Calculated properties

formula & space group & system & functional & remark & result \\
\hline
OH-terminated α-cristobalite SiO2(101) with 4.9 single Si-OH groups per nm² & - & band of the symmetric C-H stretch of CH3 bonded to Si (3 modes per cell) at the reacting site before the step O-SiMe3* + ZrCl4 → O-ZrCl3* + SiMe3Cl (earlier: SiMe3(NMe2) binds at O-H and loses NMe2 as HNMe2), in-plane cell area of 1.6 nm² & r²SCAN+rVV10 & such values missed their lab check in r2SCAN+rVV10 & intensity-weighted band centre (harmonic) 3008 1/cm; anharmonic wavenumber ν̃_anh (Morse approximation) 2882 1/cm; harmonic frequency with H replaced by D 2162 1/cm \\
adsorbed N2H4 on Rh(111) with preadsorbed CO at 9.9 per nm² & - & in-plane cell area 1.01 nm² & r²SCAN+rVV10//rev-vdW-DF2 & the same calculation in rev-vdW-DF2 missed its lab check on clean surfaces; the slab's lower magnetic state isn't used & adsorption energy (negative values indicate binding) -2.40 eV; change in adsorbate binding energy from the clean surface (positive = weakened, negative = strengthened) -0.64 eV \\
sinoite (Si2N2O) & - & Bi on the Si site, spin state with total moment 1 μB for defect charge -2 and 0 μB for defect charge -3, metastable form of the defect at charge -2 & HSE06 & it has rearranged away from the named sites; one charge is never the lowest (negative U); the same atoms are lower as another defect; one vibration describes it poorly; such values missed their lab check & Huang–Rhys factor in charge state -2, starting from the geometry of charge state -3 63; effective harmonic phonon energy of the q = -2 potential energy curve in the -2/-3 configuration coordinate diagram 13 meV; Huang–Rhys factor in charge state -3, starting from the geometry of charge state -2 88; effective harmonic phonon energy of the q = -3 potential energy curve in the -2/-3 configuration coordinate diagram 20 meV; emission linewidth at 0 K for hole capture by the -3 charge state 0.44 eV \\
CH2CH2I adsorbed on Ir(111) precovered with 1.9 (MeCp) per nm² & - & 1.61 nm² cell & r²SCAN+rVV10//rev-vdW-DF2 & the same calculation in rev-vdW-DF2 missed its lab check on clean surfaces; the clean surface's cell may differ in width & change in adsorbate binding energy from the clean surface (positive = weakened, negative = strengthened) 0.30 eV \\
MgZnO2 (Pmc21) with Mo on 6.25% of the Zn sites (1.3×10²¹ cm⁻³) & - & ordered alloy, periodic array of neutral dopants, at the undoped r2SCAN lattice, site symmetry 1, no spin-orbit coupling & r2SCAN & not checked against measurements; another form is close in energy, and other methods may prefer it; dopant states pin the Fermi level, so the carrier count is an estimate & lowest maj.-spin Mo d-level centroid in the CB, E − E_VBM 2.83 eV; low-energy edge of the first majority-spin molybdenum d level in the conduction band, referenced to the valence band top 2.36 eV; upper edge of the lowest majority-spin Mo d band in the conduction band, above the VBM 2.96 eV; occupancy of the lowest majority-spin Mo d resonance in the conduction band 98 %; molybdenum share of the lowest majority-spin Mo d band in the conduction band 64 % \\
tetragonal GeO2 & - & Al on the Ge site neighboring N on the O site, charge +4, C1 symmetry, local vibrational mode: the 4th highest of 4 found about its light atoms, mainly a stretch of O-Al & r2SCAN & its lab check passed, but had no case like this; the defect has a further local mode, which wasn't calculated; further local modes may be missing; may lie within the host's longitudinal optical band & harmonic frequency 886 1/cm \\
fluorinated β-Ga2O3(010), with 11.6 F per nm² & - & ligand transfer F* + Hhfac → hfac* + HF, which hands hfac to a top Ga atom (originally bonded to 3 F and 2 O), 1.37 nm² cell & r²SCAN+rVV10 & this method missed its lab check on barriers; a lower path may exist; a more strongly bound state lies off this path; the surface is metastable, as it has a lower form & highest overall barrier between any state and a later state, with the desorption step counted 0.94 eV \\
monoclinic HfO2 & P21/c & interstitial H next to interstitial O, net spin 1 μB at charge 0 and 0 μB at charge -1 & HSE06 & one charge is never the lowest (negative U); such energies were too low in their lab check & vertical photoluminescence energy for electron capture at charge 0 2.35 eV; Franck-Condon photoionization energy for electron release from charge -1 5.53 eV \\
adsorbed TaCl5 on the aluminum-terminated (110) surface of Al3Ta already bearing 5.0 C2H5 per square nanometer & - & in-plane cell area 1.4 nm² & RPBE//rev-vdW-DF2 & the same calculation in rev-vdW-DF2 missed its lab check on clean surfaces & adsorption energy (negative values indicate binding) 0.30 eV \\
amorphous GaZnO_x (Ga/Zn = 1/5) & - & O atom (bonded to 4 Zn; 3.78 Å from the defect) at interstitial H (charge +1; as a hydroxyl; nearest metals Zn at 2.4 Å, Zn at 2.6 Å, Zn at 3.1 Å, Ga at 3.1 Å and Zn at 3.1 Å) & r2SCAN & such values missed their lab check; a learned potential made the glass; the sign means little, as η is near 1 & ¹⁷O quadrupole coupling constant (C_Q) 1.52 MHz; asymmetry η_Q of the quadrupole coupling tensor 0.98 \\
added oxygen atom in amorphous Ti42Si8N50 & - & in one cell, at the most stable site, with nearby atoms Si 1.64, Ti 2.10, Ti 2.21 Å away, without zero-point energy & RPBE on rescaled r²SCAN geometries & not checked against measurements; a most stable site has a host atom moved to another place, and a lower one may have been missed; a learned potential made the glass & solution energy per atom at the most stable site relative to triplet O2 gas -4.50 eV \\
wurtzite GaN & P63mc & P on N's site next to interstitial Be, charge +2, Cs symmetry, local vibrational mode: the highest of 6 & HSE06 at r²SCAN's lattice & - & harmonic frequency 804 1/cm \\
β-Si3N4(0001) covered with NH2 (6.0 nm⁻²) and NH (6.0 nm⁻²) & - & band of the rock of CH3 bonded to O (4 modes per cell) at the reacting site after the step N-H* + Si(nPr)(OMe)3 → N-Si(nPr)(OMe)2* + MeOH, in-plane cell area of 1.5 nm² & PBEsol & such values missed their lab check in r2SCAN+rVV10; the product may have lower forms & intensity-weighted band centre (harmonic) 1155 1/cm \\
amorphous In-Ga oxide (In:Ga = 2:1) & - & O atom (bonded to 2 In and 1 Ga at 1.97 to 2.14 Å), defect-free, quenched sample 3 & r²SCAN with semicore states & such values missed their lab check; a learned potential made the glass & ¹⁷O quadrupole coupling constant (C_Q) 4.13 MHz \\
nonpolar orthorhombic Pbcn polymorph of Hf0.5Zr0.5O2 at cation fractions of 6.25% Y and 6.25% Ta & - & film constrained in plane to the (001) net of the polar phase, biaxially strained by 0%, own lowest-energy orientation, alloy modeled by one Hf14Zr14Y2Ta2O64 SQS & r²SCAN+rVV10 & - & cell volume per cation 37.26 Å^3; average in-plane normal stress, (σ_1 + σ_2)/2, tension positive 4.6 GPa \\
Ag_i in amorphous TiO2 & - & Fermi energy at midgap & r2SCAN & not checked against measurements; a learned potential made the glass & most stable charge state 1 e \\
alpha-Al2O3 & #167 & Au on the Al site, spin magnetic moments of 1 and 2 μB in charge states +1 and 0, respectively & HSE06 & from an extrapolated curve; such barriers missed their lab check, and real ones can be far lower & classical h⁺ capture barrier (CCD curve crossing, q_initial = 0) 0.29 eV \\
adsorbed N atom on the Si-terminated (10-12) surface of NbSi2 carrying 15.6 preadsorbed Si per nm² & - & in-plane cell area 1.53 nm² & rev-vdW-DF2 & the surface itself rearranges; the layer rearranges into a lower form than its reference; the layer has a lower arrangement that the search missed; the layer is metastable & nearest surface Si distance from adsorbate N 1.74 angstrom \\
TiN (100) (bare starting surface, added chlorine coverage 1.4 nm⁻²) & - & recoil ejection of TiCl from the surface, T = 0 K, supercell area 0.71 nm², outward normal recoil of the whole TiCl species, with its Ti atom 2.35 Å deeper than the topmost atom and 5 Ti–N bonds to the surface & r²SCAN+rVV10 on r²SCAN geometries & not checked against measurements & unrelaxed removal energy of neutral TiCl (all atoms fixed) 8.66 eV \\
amorphous InZnO_x (In/Zn = 5/1) & - & O atom (bonded to 3 In and 1 Zn at 2.08 to 2.17 Å), quenched structure 4, no defects & LAK on r²SCAN geometries & such values missed their lab check; a learned potential made the glass & ¹⁷O quadrupole coupling constant (C_Q) 2.57 MHz \\
near-interface Sn_Ga in an a-HfO2/a-InGaZnO4 stack & - & 2.9 Å into the amorphous InGaZnO4 from interface 1, at a site bonded to 4 O, Fermi level at the VBM of amorphous InGaZnO4, against grey Sn and α-Ga & r2SCAN & one site in one model; not checked against measurements & formation energy of the +1 charge state -0.86 eV \\
Be/Hf co-doped zinc-blende GaN (12.5% Be and 12.5% Hf, as fractions of cation sites) & - & zero stress, one Ga36Be6Hf6N48 special quasirandom structure (SQS) & LDA & not checked against measurements & energy referenced to the wurtzite polymorph 2.1 meV per formula unit \\
gas-phase ligand exchange NbCp(CO)4 + AlH3 → NbH(CO)4 + AlH2Cp & - & - & ωB97X-D3(BJ) & - & ΔS_rxn at 298 K and 1 bar 48.9 J/(mol K); zero-point energy difference (products minus reactants) 0.4 kJ mol⁻¹ \\
amorphous mixed oxide of indium, gallium and zinc in the atomic proportions 1:3:6 & - & In atom (bonded to 5 O; 3.78 Å from the defect) at interstitial H (charge -1; as H on metal; nearest metals Ga at 1.6 Å, Ga at 2.0 Å, Ga at 2.9 Å, In at 3.0 Å and Zn at 3.3 Å) & HSE06 on r²SCAN geometries & such values missed their lab check, which had only other elements; a learned potential made the glass; usually not the lowest form at this charge & indium-115 quadrupolar coupling C_Q -158 MHz \\